Task: estimate the PBEsol result for the (100) surface plane of VOF (vanadium(III) oxyfluoride) (P41212) (9.2 Å thick film).
Answer: density of states N(E) averaged over approximately EF ± 0.2 eV 0.432 states/eV per atom, DOS spin polarization near EF 100 % and maximum site-projected spin moment 1.675 Bohr magnetons